Calculated properties

A Bi_Cd center (site 4 of 5) in Cd5HgTe6 (P1, #1) (sublattice concentration 1/10) was studied in PBEsol+D3 (remark: doubtful: it includes the strain energy of another functional's geometry), where its ΔE_sub equals 1.91 eV. Within HSE06 hybrid DFT, a Ta_Ti center (next to 12 Ti) in Ti4Zn (I4/mmm, #139) (sublattice concentration 1/20) is found to have a ΔE_sub of 0.10 eV. Within HSE06 hybrid DFT, a Co_Au center in TiAu4 (C2/m, #12) (sublattice concentration 1/24) is found to have a ΔE_sub of 0.81 eV. A Te_I center in LaFBrI (R3m, #160) (sublattice concentration 1/7) was studied in SevenNet-0+D3(BJ) (machine-learned potential), where its ΔE_sub equals 1.62 eV. Within PET-OMat-S (machine-learned potential), an Al_Si center (3-fold site) in Sc2FeSi2 (C2/m, #12) (sublattice concentration 1/12) is found to have a ΔE_sub of 1.22 eV. Within optB88-vdW, a Pb_Sc center in AlB2-type scandium diboride (P6/mmm, #191) (sublattice concentration 1/8) (remark: doubtful: it includes the strain energy of another functional's geometry) is found to have a ΔE_sub of 6.42 eV. A Cu_In center (6-fold site) in Pt2In3 (P-3m1, #164) (sublattice concentration 1/18) was studied in MACE-MPA-0 (machine-learned potential), where its ΔE_sub equals 0.56 eV. A Nb_Mo center in W2MoAl (Ama2, #40) (sublattice concentration 1/8) was studied in r2SCAN meta-GGA, where its ΔE_sub equals -0.11 eV. Within N12, Al substituting for Sn (next to 2 S and 4 Se) in ZrSn3S4Se4 (Cm) (1 in 6) is found to have a ΔE_sub of -0.44 eV. Within HSE06 hybrid DFT, a Ga_Pt center in Sc4Pt2PdCu (R-3m, #166) (sublattice concentration 1/8) (remark: doubtful) is found to have a ΔE_sub of 1.45 eV. Within MACE-MPA-0 (machine-learned potential), Au substituting for Mo in MoB (C2/c) (1 in 14) is found to have a ΔE_sub of 3.47 eV. A Pb_Bi center in half-Heusler DyPdBi (sublattice concentration 1/8) was studied in DFT (PBEsol), where its ΔE_sub equals 0.35 eV. Mn substituting for Ru (13-fold site) in MoRu3Si2 (P4/mmm) (1 in 12) was studied in r2SCAN meta-GGA, where its ΔE_sub equals 1.09 eV. Zr substituting for Mg (4-fold site) in Mg2SiO4 (Cmc21) (1 in 12) was studied in DFT (PBEsol), where its ΔE_sub equals 3.47 eV. Within DFT (PBEsol), a Cd_Al center in Mo5RuAgAl (Pmm2, #25) (sublattice concentration 1/4) is found to have a ΔE_sub of 2.03 eV. An Ag_Cu center in CuHg2GaTe4 (I-42m, #121) (sublattice concentration 1/4) was studied in MS0 (remark: doubtful: it includes the strain energy of another functional's geometry), where its ΔE_sub equals -0.06 eV.